According to HSE06, Ba₂GeP₂ in P2₁/c (temperature: 600) has a κL,c (600 K, BTE, HSE06) of 0.99 W/m·K.

At the HSE06 level, LaYO₄ in Cm (temperature: 600) shows a κL,c (600 K, BTE, HSE06) of 3.01 W/m·K.